We ran optB88-vdW//rev-vdW-DF2 on the reaction Zn(N(CH3)2)(C2H5)* → Zn(N(CH3)2)* + C2H5* on Mo(110) (remark: this method puts whole depositions too far uphill) and found that its reaction energy (each species adsorbed separately) is -0.56 eV. We ran optB88-vdW//rev-vdW-DF2 on the surface reaction CH₃C(CH)NC(CH₃)NC(CH₂)CH₂(ads) + O(ads) → CH₃C(C)NC(CH₃)NC(CH₂)CH₂(ads) + OH(ads) on Cu(111) (remark: not checked against measurements) and found that its reaction energy (each species adsorbed separately) is 0.50 eV. We ran optB88-vdW//rev-vdW-DF2 on the reaction of adsorbed cyclo[C(C(C)(CH₃))CCC(CH)CHCH] with adsorbed O to adsorbed cyclo[C(C(C)(CH₃))CCC(C)CHCH] and OH on Ru(0001) (remark: not checked against measurements) and found that its reaction energy (each species adsorbed separately) is 0.69 eV. We ran ωB97M-V//r2SCAN+rVV10 on the reaction [C2H3O2]* + HfCpCl3 → Cl* + [C2H3O2]Hf(C5H5)Cl2 (HfCpCl3 = trichloro(cyclopentadienyl)hafnium) at a full inhibitor layer of acetic acid (bound by AcOH + OH* → C2H3O2* + H2O; 3.4 per nm²) on amorphous SiO2 with 4.1 OH per nm² (1.45 nm² cell) (remark: not checked against measurements; one patch of a glass that a learned potential made; the slab has a lower form) and found that its reaction energy (from the separated reactants to the adsorbed products) is -0.88 eV and its reaction energy (from the separated reactants to the separated products) is 0.28 eV. We ran r2SCAN+rVV10//rev-vdW-DF2 on the reaction Ta(cyclo[CCHCHCHCH])* → Ta* + cyclo[CCHCHCHCH]* on N-terminated ε-TaN(10-11) (remark: this method puts whole depositions too far uphill) and found that its reaction energy (each species adsorbed separately) is 1.06 eV. When the reaction Mo(OH)* + H* → Mo* + H2O* on Mo/N-terminated β-Mo2N(001) is calculated with rev-vdW-DF2 (remark: this method puts whole depositions too far uphill), the reaction energy (each species adsorbed separately) is 1.37 eV. When SiF₃CH₃(a) → SiF₂CH₃(a) + F(a) on the W(110) facet is calculated with optB88-vdW//rev-vdW-DF2 (remark: not checked against measurements), the reaction energy (each species adsorbed separately) is -0.55 eV.